Simulation summary

HfNiSi₂ (space group Pmn2₁)
functional: MACE-MPA-0 (machine-learned potential)
wavenumber of the lowest-lying optical phonon at the Brillouin zone centre (negative if imaginary): 83.15 cm⁻¹

AsBInP (space group P3m1)
functional: PET-MAD-S 1.6 (machine-learned potential)
wavenumber of the lowest-lying optical phonon at the Brillouin zone centre (negative if imaginary): 78.69 cm⁻¹

Y2Sc3AlN6 (space group C2/m)
functional: PET-OMat-S (machine-learned potential)
wavenumber of the lowest-lying optical phonon at the Brillouin zone centre (negative if imaginary): -94.96 cm⁻¹

GeSi3C (space group Cm)
functional: SevenNet-l3i5 (machine-learned potential)
remark: doubtful: it relaxed to a cell whose proportions differ from the given one's by over 8%
wavenumber of the lowest-lying optical phonon at the Brillouin zone centre (negative if imaginary): 94.85 cm⁻¹